Simulation summary

When LaAuSi (space group Immm, orthorhombic) is calculated with r²SCAN, the theoretical band-gap energy is 0.00 eV.
When YPdGa4 (space group Cmcm, orthorhombic) is calculated with r²SCAN, the plasma frequency ω_p is 4.56 eV, the RMS Fermi velocity is 7.24 ×10⁵ m/s, the ρ_0λ product is 18.5 ×10⁻¹⁶ Ω m², the minimum plasma energy ħω_p is 3.58 eV, the ω_p,max is 5.34 eV and the product of bulk resistivity and mean free path (ρ_0λ) along the optimal axis is 14.2 ×10⁻¹⁶ Ω m².
We ran r²SCAN+rVV10 on Mg4MnSe5 (space group Cm, monoclinic) and found that its separation of the two highest valence bands in the VBM spin channel is 0.00 eV.
When CsCrP2Se6S (space group C2, monoclinic) is calculated with HSE, the theoretical band-gap energy is 2.47 eV.
When Ti3Ta4Nb4 (space group C2/m) is calculated with r²SCAN, the DOS(E_F) (with SOC) is 1.45 per eV per atom and the atomization energy per atom with SOC is 6.29 eV/atom.
We ran HSE on Sr2NiSb2 (space group C2/m, monoclinic) and found that its theoretical band-gap energy is 0.00 eV.
When Rb2NbS3 (space group P-1, triclinic) is calculated with r²SCAN+rVV10, the ΔE(VB1–VB2) is 1.58 eV.
When Hf3NbS8 (space group R-3m) is calculated with r²SCAN+rVV10, the DOS at E_F is 0.18 per eV per atom.
When EuGaAl3 (space group I4mm, tetragonal) is calculated with r²SCAN, the ΔE_f is -0.41 eV/atom.
When dimanganese nitride (Mn2N) (space group C2/m, monoclinic) is calculated with r²SCAN, the reflectance at a wavelength of 450 nm is 43 %, the reflectance at a wavelength of 550 nm is 47 %, the reflectance at a wavelength of 633 nm is 49 % and the reflectance at a wavelength of 650 nm is 49 %.
When Ba2PtAuAs2 (space group P-6m2, hexagonal) is calculated with r²SCAN+rVV10, the number of 5p electrons per barium atom in filled states is 6.0, the centroid of the occupied Ba 5p PDOS (E_F = 0) is -13.23 eV, the number of 5d electrons per platinum atom in filled states is 9.2, the centroid of the occupied Pt 5d PDOS (E_F = 0) is -2.70 eV, the number of 5d electrons per gold atom in filled states is 9.7 and the centroid of the occupied Au 5d PDOS (E_F = 0) is -4.68 eV.
When AlTi4S8 (space group R-3m, rhombohedral) is calculated with r²SCAN, the Bader partial charge averaged over Al sites is 2.30 e, the Bader partial charge averaged over Ti sites is 1.76 e and the Bader partial charge averaged over S sites is -1.17 e.